According to optB86b-vdW, the neutral V_Se defect (next to 6 Mg) in Mg2Pb5S5Se2 (Cm) (42-atom cell, from the pure elements) (remark: doubtful: it includes the strain energy of another functional's geometry) has a formation energy of 3.2 eV.
At the rev-vdW-DF2 level, a neutral Pt-on-Rh antisite in Y5Rh2Pt (Fmmm) (32-atom cell, from the pure elements) (remark: doubtful: it includes the strain energy of another functional's geometry) shows a formation energy of -0.8 eV.
At the HSE06 hybrid DFT level, the neutral V_B defect in Ga2Al3BN6 (R3) (48-atom cell, from the pure elements) shows a formation energy of 8.3 eV.
At the PET-OMat-S (machine-learned potential) level, the neutral Si_Mg defect in Mg2Pt4AlSi3 (P-4m2) (40-atom cell, from the pure elements) shows a formation energy of 2.2 eV.
At the optPBE-vdW level, the neutral V_Ge defect (next to 5 Ge, 4 Hf and 1 Ta) in Hf2TaGe6 (C222) (36-atom cell, from the pure elements) (remark: doubtful: it includes the strain energy of another functional's geometry) shows a formation energy of 1.8 eV.
According to r2SCAN meta-GGA, the neutral Ca_Sc defect in CaScPt2Al (I-4m2) (45-atom cell, from the pure elements) has a formation energy of 1.4 eV.
At the MACE-MPA-0 (machine-learned potential) level, a neutral Co-on-Ru antisite in RuCo2Cu (P4/mmm) (32-atom cell, from the pure elements) shows a formation energy of -0.4 eV.
At the MACE-MPA-0 (machine-learned potential) level, the neutral V_O defect (site 1 of 2) in cadmium(II) oxide (P63mc) (32-atom cell, O-rich) shows a formation energy of 2.7 eV.
At the r2SCAN meta-GGA level, a neutral Hf vacancy in Hf2WIrO8 (Cmmm) (24-atom cell, from the pure elements) shows a formation energy of 8.8 eV.
According to DFT (PBEsol), the neutral S_Au defect in K2AuAsS4 (P21/m) (32-atom cell, from the pure elements) has a formation energy of 0.9 eV.
At the HSE06 hybrid DFT level, the neutral V_Al defect (site 4 of 7) in Hf5Al11 (P4mm) (32-atom cell, Hf-rich) (remark: doubtful: it includes the strain energy of another functional's geometry) shows a formation energy of 1.2 eV.
At the rev-vdW-DF2 level, a neutral B interstitial in Hf5Ta2C7 (P-1) (28-atom cell, from the pure elements) (remark: doubtful: it includes the strain energy of another functional's geometry) shows a formation energy of 3.6 eV.